Computed values

At the LAK on r²SCAN geometries level, an O atom (bonded to 1 In, 2 Ga and 1 Zn; to 2 Ga and 1 Zn without the defect; 3.72 Å from the defect) at an O vacancy (charge +2; the missing O was bonded to 2 In, 1 Ga and 1 Zn; nearest metals Ga at 2.1 Å, In at 2.2 Å, In at 2.7 Å, Zn at 2.9 Å and Ga at 3.1 Å) in low-density a-InGaZnO₄ (ρ = 4.75 g/cm³) (remark: such values missed their lab check; a learned potential made the glass; includes a lasting rearrangement of the glass) shows a quadrupole coupling C_Q of ¹⁷O of -3.36 MHz. According to transition-state theory on HSE06-D3(BJ)//r²SCAN+rVV10, the reaction butanal → C4H8O(CH3)* (in which the surface's Si-C bond parts, with what it took from the surface in brackets) on methylated a-SiO₂ representing SiOCH, with surface densities of 2.8 nm⁻² for Si-CH₃ and 1.4 nm⁻² for OH (1.45 nm² supercell, gas pressure 10 Pa) (remark: r2SCAN+rVV10 missed its lab check on sticking probabilities; one patch of a glass that a learned potential made; the slab may have a lower form; with estimated vibrations) has a log10 of the rate constant of the reaction from the adsorbed state in s⁻¹ (250 °C) of -15.2. At the optB88-vdW//rev-vdW-DF2 level, cyclo[C(CH₂CH₃)(O)CHCHCHCH]* → cyclo[C(CH₂CH₃)(O)CCHCHCH]* + H* on Ru(10-15) (remark: the same calculation in rev-vdW-DF2 missed its lab check) shows an activation barrier from the adsorbed reactant of 0.65 eV.